Calculated properties

Formula  Symmetry  Case  Theory  Result
monoclinic Pd7Cu5  C2/m  -  vdW-DF-cx  near-Fermi-level density of states (DOS, window half-width ≈ 0.4 eV) 1.043 states/eV per atom
CaNb2O6  C2/m  (010) surface, 7.6 Å film  DFT-PBEsol  surface energy per unit area 0.9 J m⁻²